First-principles data

Q: What does r²SCAN give for Al₃InN₄ (Pm3̄m) (remark: doubtful)?
A: The hole mass (harmonic mean over directions) is 0.422 m_e.

Q: What does GLLB-SC give for BaSrMg₄Bi₄ (P3̄m1) (uniaxially strained by +2.4% along [11̄00])?
A: The hole mass (harmonic mean over directions) is 0.151 m_e.

Task: estimate the PBE+D4 result for InGaAl₂O₆ (Cm).
Answer: hole mass (harmonic mean over directions) 3.545 m_e

Task: estimate the r²SCAN+rVV10 result for AlBN₂ (Cm) (+1% biaxial strain in (001), no Poisson relaxation) (remark: doubtful).
Answer: hole mass (harmonic mean over directions) 0.960 m_e

Task: estimate the r²SCAN result for In₅AlP₆ (Cm).
Answer: hole mass (harmonic mean over directions) 0.212 m_e

Task: estimate the mBJ result for Pb₇S₆Se (C2/m) (remark: doubtful).
Answer: hole mass (harmonic mean over directions) 0.188 m_e

Q: What does rev-vdW-DF2 give for GeBi₃SbS₇ (P3m1) (-3% biaxial strain in (0001), no Poisson relaxation)?
A: The hole mass (harmonic mean over directions) is 0.237 m_e, the energy relative to the unstrained cell is 18.87 meV/atom and the mean in-plane stress, positive in tension is -4.190 GPa.

Task: estimate the GGA-PBEsol result for a sheet of Hf₂TiSnS₈ (in-plane uniaxial ε = +1%, ⊥ shortest lattice translation) (remark: doubtful: the differences between the cells may be largely numerical noise or rounding).
Answer: hole mass (harmonic mean over directions) 0.322 m_e

Task: estimate the DFT-LDA result for ScHO₂ (Cmc2₁) (at 6 gigapascals) (remark: doubtful).
Answer: hole mass (harmonic mean over directions) 1.024 m_e

Q: What does TPSS give for SrPbHf₂O₆ (P4/mmm) (remark: doubtful)?
A: The hole mass (harmonic mean over directions) is 1.473 m_e.

Q: What does vdW-DF give for Ba2SrZrTi2O9 (Cmmm) (remark: doubtful)?
A: The hole mass (harmonic mean over directions) is 1.321 m_e.

Task: estimate the GGA-PBEsol result for Li₂HOI (Pnma) (remark: doubtful).
Answer: hole mass (harmonic mean over directions) 2.242 m_e